Q: What does DFT-HSE06 give for vacant O site near the boundary between non-crystalline Al2O3 and non-crystalline InGaZn4O7 (0.2 Å from interface 1 in a-Al2O3, coordinated by 1 Al, 1 Ga and 2 Zn) (remark: one site in one model; one charge is only metastable; a nearby site is lower; a lower state of another sort isn't counted; not converged with the cell's size; a lower structure may be missing; this method missed its lab check; includes rebonding)?
A: The vertical level above valence band of amorphous InGaZn4O7 (charge +1 to +2) is 1.02 eV, the relaxation energy after the vertical transition (charge +1 to +2) is 1.88 eV and the mass-weighted displacement ΔQ between the charge states (+2/+1) is 10.4 amu^½ Å.

Q: What does DFT-HSE06 give for vacant O site near the boundary between non-crystalline HfO2 and non-crystalline InGaZn4O7 (5.1 Å deep in the a-InGaZn4O7 layer measured from interface 2, bonded to 2 Ga and 2 Zn) (remark: one site in one model; a metastable level; the glass itself may hold the carrier; the defect moves or rebonds away from this site; this method missed its lab check; includes rebonding)?
A: The vertical level above valence band of amorphous InGaZn4O7 (charge +1 to 0) is 2.98 eV, the vertical level above valence band of amorphous InGaZn4O7 (charge 0 to +1) is 0.39 eV and the mass-weighted displacement ΔQ between the charge states (+1/0) is 19.2 amu^½ Å.